| crystal | symmetry | system | method | remark | result |
|---|---|---|---|---|---|
| Si(100)-(2×1), with one Cl on each dimer atom | - | etch step Cl(g) → Cl (on the site's own Si), with the surface's Ge-Si (the named bond) parted (the first reaction of Cl• near the Si-Ge back bond of (*Ge)(*Si)SiCl2; once the site has reacted with 1 Cl2; Ge in place of one of the site's Si neighbours), 1.18 nm² cell | r²SCAN+rVV10 | includes the strain of a crowded layer; without the halogen atom's spin-orbit coupling | zero-point correction to the adsorption energy before reaction 0.01 eV |
| O_i in a-Ga-Zn-O (Ga:Zn = 1:5) | - | site that at defect charge 0 hosts a peroxo group, with two O–Zn bonds of 1.99 and 2.02 Å from one O and two of 2.05 and 2.12 Å from the other | DD-PBE0 | a learned potential made the glass; not checked against measurements, and a related check on crystals missed; a single hole may be bound too weakly; one site in one model | effective correlation energy U -0.08 eV |
| gas-phase reaction Se(SiMe3)Cl → SeCl + SiMe3 | - | - | CCSD(T)//PBE0-D3(BJ) | - | bond dissociation enthalpy at 298 K 330.2 kJ/mol |
| Ru2Al3 | I4/mmm | Al vacancy, site of multiplicity 2 and symmetry 4/mmm | RPBE + dilute-defect thermodynamics | the same calculation in r2SCAN missed its lab check on diffusion in compounds; uses lower magnetic states in which it wasn't relaxed | effective (Arrhenius) formation energy at 300 °C (stoichiometric crystal) 3.28 eV; effective (Arrhenius) formation energy at 300 °C (0.2 at.% excess Al) 3.99 eV; effective (Arrhenius) formation energy at 300 °C (0.2 at.% excess Ru) 2.56 eV |
| a Ge dangling bond (backed by three Ge) near the interface of Al2O3 on Ge(001) | - | 0.3 Å into the Ge from interface 1, the upper (001) face of Ge against Al2O3 | HSE06 hybrid DFT | one site in one model; one charge is only metastable; includes a wider rearrangement of the stack; this method failed its lab check on Si and SiC | transition level above valence band of Ge (+1/-1) 0.88 eV; transition level below conduction band of Ge (+1/-1) -0.22 eV; transition level above valence band of amorphous Al2O3 (+1/-1) 3.16 eV; transition level below conduction band of amorphous Al2O3 (+1/-1) 2.28 eV |
| the gas-phase reaction InH3(AsH3) → InH3 + AsH3 | - | - | a collision-limit estimate on ωB97M-V//PBE0-D3(BJ) | not checked against measurements | log10 of an upper bound on the high-pressure rate constant in s⁻¹ (200 °C) 12.4; log10 of an upper bound on the high-pressure rate constant in s⁻¹ (300 °C) 12.9 |
| isolated Ne⁰–Zn⁰ atom pair | - | ΔE = E_pair − ΣE_atom, lowest electronic state identified | scalar-relativistic MP2 | not checked against measurements | interaction energy (0.15 Å apart) 10109.1 eV; interaction energy (0.2 Å apart) 5766.5 eV; interaction energy (0.25 Å apart) 3663.5 eV; interaction energy (0.3 Å apart) 2442.5 eV; interaction energy (0.35 Å apart) 1641.8 eV; interaction energy (0.4 Å apart) 1134.9 eV |
| low quartz (silica) | - | F on the O site complexed with a F interstitial, most stable configuration of each charge state | r2SCAN meta-GGA | the pair may not be bound; not checked against measurements | lowest principal value of the elastic dipole (positive if it expands the crystal) (charge -2, Fermi level at the valence band top) 2.8 eV; middle principal value of the elastic dipole (positive if it expands the crystal) (charge -2, Fermi level at the valence band top) 5.0 eV; highest principal value of the elastic dipole (positive if it expands the crystal) (charge -2, Fermi level at the valence band top) 7.0 eV |
| Ni(PF3)2 adsorbed on the (111) facet of NiSi2 with Si as the terminating layer | - | - | RPBE//rev-vdW-DF2 | the same calculation in rev-vdW-DF2 missed its lab check | formation energy (against Ni(s), HF(g), PH3(g) and H2(g)) -3.10 eV |
| polar orthorhombic ZrO2 (space group 29) with cation-site Ca at 3.12% and compensating O vacancies on 1.56% of the O sublattice | - | (111) epitaxial film, biaxial strain of -3%, alloy modelled by one Zr31CaO63 SQS, spatially uniform switching by oxygen transit through the metal planes, via Pbcm | r2SCAN meta-GGA | the same calculation in r2SCAN+rVV10 missed its lab check; real films switch at far lower fields | intrinsic coercive field from the path's steepest slope (forward) 13.2 MV/cm; intrinsic coercive field from the path's steepest slope (backward) 15.6 MV/cm |
| isolated Nb atom on a suspended pristine 1H-MoTe2 monolayer | - | - | r²SCAN+rVV10 | this method missed its lab check; the top is a crossing of two electronic states | energy relative to the free atom (at the transition state for passing through) -1.38 eV; energy relative to bulk Nb (at the transition state for passing through) 5.38 eV |
| process AsH2Cl(g) + e⁻ → AsH2(g) + Cl⁺(g) + 2e⁻ | - | - | B2GP-PLYP-D3(BJ)//ωB97X-D3(BJ) | not checked against measurements | thermochemical threshold energy at 0 K 15.95 eV |
| adsorbate-free W (110) facet | - | C atom (bonded to H, N and C, and to W of the surface; one of 2 alike) of intact adsorbed 1,3-dimethylimidazol-2-ylidene, θ = 0.88 nm⁻² | PBEsol ΔSCF on r²SCAN+rVV10 geometries | not checked against measurements | core-level C 1s binding-energy shift (relative to C bonded to H, C and N in gaseous IMe, after adding the adsorbate-free surface's work function) -0.70 eV |
| vanadium disilicide | P6222 | γ-line for a rigid shift of 1/3[2-1-10] on the (01-10) plane, interplanar spacing 0.64 Å at the slip plane | LDA on r²SCAN geometries | not checked against measurements | unstable stacking fault energy (relaxed only along the normal) 3097 mJ/m² |
| diamond-cubic Ge | Fd-3m | C on Ge's site next to a vacancy of Ge, net spin 2 μB at charge -2 and 1 μB at charge -3 | HSE06 hybrid DFT | the spin is unsure; less sure for a partly filled level; depends on the cell's size | mass-weighted displacement ΔQ between the charge states (-2/-3) 1.73 amu^½ Å; largest displacement of an atom between the charge states (-2/-3) 0.07 Å |
| SiCl3N(CH3)2* dissociation to SiCl2N(CH3)2* + Cl* on Si-terminated RhSi(011), a MnP-type structure indexed with b < a < c | - | - | rev-vdW-DF2 | - | Si-Cl distance in the transition state (breaking bond) 2.14 Å; magnitude of the transition state's imaginary frequency (rigid slab) 93 cm-1; net Bader charge on the adsorbate in the transition state -0.29 e; zero-point correction to the forward barrier -0.02 eV |